Simulation summary

1T-HfS2 | DFT-LDA | calculated band gap 0.89 eV [experiment: band gap = 1.9 eV]
rhombohedral ScZn2SbS6 (#146) | AM05 (remark: doubtful: it includes the strain energy of another functional's geometry) | E_form -0.60 eV atom⁻¹
rhombohedral Cd3Mg2Te5 (#160) | GGA-PBEsol | E_form -0.56 eV atom⁻¹
RuMnTe4 (P2/m) | r2SCAN+rVV10 | atomic volume 25.0 Å3/atom
cubic LaScF6 (#225) | BLYP | atomic volume 21.5 Å3/atom
monoclinic Gd3Na2InS6 (#12) | B3PW91 | total magnetic moment per atom 1.75 μ_B/atom
cubic Fe2NiPb (#216) | GGA-PBEsol | E_form 0.34 eV atom⁻¹
tetragonal PtLi2In (#123) | MACE-MPA-0 (machine-learned potential) | atomic volume 16.1 Å3/atom
trigonal AgAuAl2O4 (#164), periodic 2/2 multilayer | GGA-PBEsol | E_form -2.02 eV atom⁻¹
ZrTa2TiB4 (Pmm2) | GGA-PBEsol | resistivity ρ at 300 K 14.7 μΩ·cm
cubic NbW2 (#227) | PBEsol+DMFT | largest lasting magnetic moment of any d shell in the paramagnetic regime 0.151 μ_B | max. d-shell μ_inst 1.742 μ_B | quasiparticle mass enhancement 1.061
hexagonal TaSnSe2 (#187), -2.25% [1-100] uniaxial strain | HSE | atomic volume 23.0 Å3/atom